DFT results

Formula; Symmetry; Case; observed; Functional; Computed band-gap energy [eV]
ordered Ge0.2Si0.8; I41/amd; (001)-oriented surface, 6.8 Å film, hydrogen-capped; Ge0.2Si0.8 (alloy, amorphous): optical gap = 1.62 eV (film, hydrogenated (a-Si1-xGex:H), glow discharge); HSE; 2.35
Cs2MoOF5; I4mm; -; -; GGA-PBEsol; 1.04
SrMgAg; Pnma; -; -; HSE; 0.00
BaTiV2O8; C2/m; -; -; HISS+SOC; 4.55